Simulation summary

- amorphous InGaZnO4, O atom (bonded to 2 In and 2 Zn; 2.86 Å from the defect) at interstitial H (charge -1; as H on metal; nearest metals Zn at 1.8 Å, Ga at 1.8 Å, In at 2.1 Å, In at 2.7 Å and Zn at 3.1 Å): LAK on r²SCAN geometries (remark: such values missed their lab check; a learned potential made the glass; usually not the lowest form at this charge) quadrupole coupling C_Q of ¹⁷O -3.34 MHz